Calculated properties

zinc-blende gallium monophosphide, gold on the gallium site, in its lowest form at each charge / hybrid DFT (HSE06) (remark: the spin is unsure; not checked against measurements) / V_rel (q = 0) 2.7 Å³ / minimum dE_f/dε over defect orientations for biaxial tensile strain in the (001) plane, charge state 0 -56 meV/% / biaxial strain coefficient of the defect formation energy ((001) plane, tensile positive), highest value over all orientations, charge state 0 3 meV/% / strain derivative of the defect formation energy for uniaxial stress along [110] (tensile strain positive), charge state 0, minimum over defect orientations -66 meV/% / dE_f/dε for uniaxial stress ∥ [110] (ε > 0 in tension, q = 0, max. over orientations) 12 meV/%
α-quartz SiO2(10-10) with 7.6 vicinal silanols per nm², after adsorbing 0.8 HCl per nm², removal of one surface atom as H2O(g), 1.31 nm² cell / RPBE//r²SCAN+rVV10 (remark: not checked against measurements; an upper bound) / ΔE_removal at the most favorable site found, with any ligands drawn from the surface 0.62 eV
amorphous InGaO_x (In/Ga = 2/1), O atom (bonded to 2 In and 1 Ga; 3.82 Å from the defect) at interstitial H (charge -1; as a hydroxyl; nearest metals Ga at 2.5 Å, In at 2.5 Å, In at 2.9 Å, In at 2.9 Å and Ga at 2.9 Å) / DFT (r2SCAN) (remark: not checked against measurements; a learned potential made the glass; metals trap two of the electrons, and in HSE06 such forms are almost never as stable as charge +1; includes a lasting rearrangement of the glass; without the cell's charged background, about 0.2 eV higher per unit of positive charge; with the core hole its sign may differ) / initial-state O 1s core-level shift (CLS) from the mean O binding energy in the defect-free film 0.14 eV / O 1s binding energy shift in the initial-state approximation, relative to the same atom without the defect 0.18 eV
gaseous Co(CO)(NO)(PH3), name: carbonyl(nitrosyl)(phosphine)cobalt / binary-encounter-Bethe (BEB) theory on G0W0 levels//ωB97X-D3(BJ) (remark: not checked against measurements; spin-contaminated) / total electron impact ionisation cross-section at 50 eV 13.9 Å² / total electron impact ionisation cross-section at 70 eV 15.2 Å² / total electron impact ionisation cross-section at 100 eV 15.4 Å² / total electron impact ionisation cross-section at 200 eV 13.2 Å² / total electron impact ionisation cross-section at 500 eV 8.43 Å² / total electron impact ionisation cross-section at 1000 eV 5.31 Å²
Ti-substituted α-Ga₂O₃ (R-3c, 1.56% Ti on the Ga site, 6.5×10²⁰ cm⁻³), periodic array of neutral dopants, at the undoped r2SCAN lattice, site symmetry 1, no spin-orbit coupling / LAK on r²SCAN geometries (remark: not checked against measurements; another form is close in energy, and other methods may prefer it) / mean energy of the second-lowest minority-spin Ti d level in the conduction band above the valence band edge 6.56 eV / energy of the bottom of the second-lowest minority-spin titanium d level in the conduction band above the valence-band maximum 6.55 eV / top of the second-lowest minority-channel Ti d-like state in the conduction band above the VB edge 6.57 eV / fractional occupancy of the second-lowest Ti d-derived level in the conduction band, minority spin 0.0 % / localisation on Ti of the next-to-lowest minority-spin Ti d level in the conduction band 70 %
bare HfN(100), recoil ejection of Hf from the surface, kick along the outward normal to the Hf atom, which has 5 Hf-N bonds to the surface and lies 0.14 Å below the highest atom, 0.82 nm² cell at 0 K, one trajectory after a recoil of 10.5 eV / r²SCAN molecular dynamics / restoring force on Hf at 178.86 fs 0.65 eV/Å / restoring force on Hf at 226.57 fs 0.51 eV/Å
wurtzite gallium mononitride (#186), arsenic-fluorine pair (As_N–F_N), net spin 1 μB at charge +1 and 0 μB at charge 0 / DD-r²SCAN (remark: one charge is never the lowest (negative U); such values missed their lab check) / vertical emission energy for radiative electron capture at charge state +1 0.39 eV / vertical absorption energy for exciting an electron from the defect at charge 0 to the conduction band 2.48 eV / Eem^vert (h⁺ capture, initial q = 0) 1.21 eV / vertical optical transition energy for hole ionization at q = +1 3.30 eV
amorphous GaZnO_x (Ga/Zn = 1/5), O atom (bonded to 4 Zn; 3.57 Å from the defect) at interstitial H (charge +1; as a hydroxyl; nearest metals Zn at 2.4 Å, Zn at 2.5 Å, Zn at 2.6 Å, Zn at 2.8 Å and Zn at 2.8 Å) / LAK on r²SCAN geometries (remark: such values missed their lab check; a learned potential made the glass) / ¹⁷O QCC (C_Q) -2.30 MHz
As_Si near the SiO₂/Si₃N₄ interface, 1.1 Å into the amorphous SiO2 from interface 2, at a site bonded to 1 N + 3 O, Fermi level at the VBM of amorphous Si3N4, against grey As and Si / DFT (r2SCAN) (remark: one site in one model; not checked against measurements) / E_f (q = +1) 5.33 eV / E_f (q = 0) 5.44 eV / E_f (q = -1) 5.96 eV
elemental silicon (#227), substitutional Nb on the Si site at the 90° Shockley partial dislocation, Burgers vector 1/6⟨112⟩, line along ⟨110⟩, glide plane (111), core structure: glide set, with the single-period reconstruction, one defect per 15.4 Å of line / DFT (r2SCAN) / nearest-neighbor distance of Nb at the dislocation core, charge state 0 2.53 Å / Löwdin charge on Nb at the dislocation core in charge state 0 0.39 e / Hirshfeld moment on the Nb atom at the dislocation core (q = 0) 0.53 μB / separation between the most favourable binding site and the centre of the dislocation core in charge state 0 0.9 Å / percentage excess in Voronoi volume, in the pristine core, at its preferred site in charge state 0 -1.2 %
gaseous IMe, name: 1,3-dimethylimidazol-2-ylidene / binary-encounter-Bethe (BEB) theory on G0W0 levels//ωB97X-D3(BJ) (remark: not checked against measurements) / electron kinetic energy at the ionisation cross-section peak (E_peak) 74 eV
bare Co(0001), ordered monolayer of the carboxylic acid C12H22O2 (R-COOH → RCOO* + ½ H2, R = undec-10-enyl) / rev-vdW-DF2 (remark: not checked against measurements; a small difference, which magnifies errors) / incremental reaction energy per added molecule (3.81 → 4.76 nm⁻², negative if exothermic) -1.9 eV / incremental reaction energy per added molecule (4.76 → 5.44 nm⁻², negative if exothermic) -1.3 eV
amorphous Ga2O3, O atom (neighbours Ga at 1.85 Å (which has 4 O), Ga at 1.91 Å (3 O), Ga at 1.92 Å (4 O); 2.61 Å from the defect) at interstitial H (charge -1; as H on metal; nearest metals Ga at 1.5 Å, Ga at 2.2 Å, Ga at 2.7 Å, Ga at 2.8 Å and Ga at 2.9 Å) / DFT (r2SCAN) (remark: not checked against measurements; a learned potential made the glass; usually not the lowest form at this charge; without the cell's charged background, about 0.2 eV higher per unit of positive charge; with the core hole its sign may differ) / initial-state O 1s core-level shift (CLS) from the mean O binding energy in the defect-free film 0.07 eV / O 1s binding energy shift in the initial-state approximation, relative to the same atom without the defect 0.47 eV
Si dangling bond (backed by three C) with added NH2 near the interface of nitrided SiO2 on the polar faces of 4H-SiC, 0.7 Å into the 4H-SiC from interface 1, the Si face, (0001), of 4H-SiC against nitrided SiO2 / TASK (remark: one site in one model; one charge is only metastable; a lower structure may be missing; the passivant also bonds to other atoms; its rebonding leaves an atom further out short of a bond; its depth differs with its charge; the same calculation in HSE06 missed its lab check) / (+2/0) charge transition level above the VBM of 4H-SiC -1.14 eV / (+1/0) charge transition level above the VBM of 4H-SiC -3.64 eV
a-HfO₂ on monolayer MoS₂, Hf atom (bonded to 5 O at 1.94 to 2.55 Å and 1 S at 2.92 Å; 2.0 Å from the defect's centre; 1.4 Å into the amorphous HfO2 from the interface) at an O dangling bond (backed by two Hf) (charge -1; 1.2 Å into the amorphous HfO2 from the interface) in a stack / r²SCAN ΔSCF on HSE06+D3(BJ) geometries (remark: atoms' shifts narrowly missed their lab check; one small model of the interface; the frozen core made Hf's shifts 21% too large in test molecules) / hafnium 4f binding energy minus its average over the interior of the amorphous HfO₂ lacking the defect -0.85 eV
stibnite diantimony trisulfide (#62), tungsten on the antimony site, on the 4c site with 5 S neighbours at a mean 2.70 Å / r²SCAN+rVV10 with HSE06 band edges (remark: spin-orbit coupling matters here, and is left out; less sure for a partly filled d or f shell; the carriers may be the host's own) / charge-state transition level (0/2−) referenced to the VBM 1.45 eV / charge-state transition level (0/2−) under the CBM 0.37 eV
monoclinic ZrO2 (P21/c), Ge on Zr's site next to a vacancy of O, charge -1, spin 1/2, on the O site with 3 Zr at a mean 2.09 Å, about C1 symmetry, nucleus: Zr with 6 O at 2.03 to 2.19 Å, 3.5 Å from the atom with the most spin / r²SCAN on HSE06 geometries (remark: the isotropic part lacks core polarization; in a test radical the isotropic part was over 25% off the all-electron value) / b(⁹¹Zr) (axial hf coupling, A∥ = a + 2b) -4.66 MHz
rock-salt GaN co-doped with 33.3 at.% Ca and 16.7 at.% Nb (cation basis), stress-free, one quasi-random Ga24Ca16Nb8N48 cell / DFT (PBEsol) (remark: the same calculation in r2SCAN+rVV10 missed its lab check) / energy referenced to the wurtzite polymorph 96.9 meV per formula unit
Si₃H₈(ads) → SiH₃SiH₂(ads) + SiH₃(ads) on Si-terminated TiSi₂(111) (C54 phase) precovered with 3.7×10¹⁴ N(CH₃)₂ per cm², 1.36 nm² cell / RPBE//rev-vdW-DF2 (remark: the layer rearranges into a higher form than its reference, and a lower one may exist; a lower path, on which other bonds change too, may exist) / Ea of the reverse step, with the products adsorbed apart as the reference 1.08 eV
vanadium aluminium carbide (#194), platinum on the aluminum site / DFT (r2SCAN) (remark: not checked against measurements) / dissolution energy of Pt with elemental bulk Pt and Al as reference states -0.37 eV
Si dangling orbital (•Si≡Ge2O) in the near-interface region of HfO₂/SiO₂ on (001)-oriented Si₀.₇₅Ge₀.₂₅ strained to the Si lattice, 0.4 Å into the Si0.75Ge0.25 from interface 4, the lower (001) face of Si0.75Ge0.25 against SiO2, total charge 0, reaction: Si-H + H2S → Si-SH + H2 / r²SCAN+rVV10 + transition-state theory with a kT/h prefactor (remark: one path at one site in one model; not checked against measurements) / log10 of the ZPE-corrected forward rate constant in s⁻¹ at 125 °C -4.8 / log10 of the ZPE-corrected forward rate constant in s⁻¹ at 400 °C 2.7
tetragonal SrTiO3 (I4/mcm), Ru on Ti's site, charge 0, spin 1, about C1 symmetry, nucleus: Ru with 6 O at 1.90 to 2.01 Å, part of the defect and with the most spin / PBEsol on HSE06 geometries (remark: transition-metal guests' couplings missed their lab check; some of the distortion may be the host's own; the orbital term is left out, and may be large) / ¹⁰¹Ru isotropic hyperfine constant 45.5 MHz / ¹⁰¹Ru anisotropic hyperfine constant b (A∥ = a + 2b) -14.6 MHz
HfO₂/GaAs(110) interface with a nearby arsenic vacancy, 0.9 Å into the GaAs from interface 1, the upper (110) face of GaAs against HfO2, at a site bonded to 3 Ga + 1 Hf / HISS (remark: one site in one model; a metastable level in HSE06; the same calculation in HSE06 missed its lab check) / thermodynamic charge-state transition energy (+3/+2) from the valence band top of GaAs 0.47 eV
zinc at the Σ7 (0001) twist grain boundary in hexagonal close-packed ruthenium, substituting for Ru 3.2 Å from the boundary plane, one solute atom per 1.33 nm² / DFT (r2SCAN) (remark: this method missed its lab check) / segregation energy ΔE_seg from a bulk Ru substitutional site (negative if bound) 0.07 eV